{"formula": "amorphous In-Ga-O with In:Ga = 3:1", "case": "In atom (with a share of the trapped electrons; neighbours O at 2.15, 2.18, 2.21 and 2.29 Å; nearest metal In at 3.12 Å; 3.82 Å from the defect) at interstitial H (charge -1; as a hydroxyl; nearest metals In at 2.6 Å, In at 2.6 Å, In at 3.2 Å, Ga at 3.2 Å and In at 3.3 Å)", "xc": "DFT (r2SCAN)", "remark": "a learned potential made the glass; it may ionize in a larger cell; metals trap two of the electrons, and in HSE06 such forms are almost never as stable as charge +1", "gain of s electrons in the atom's sphere (relative to the same atom without the defect)": 0.12}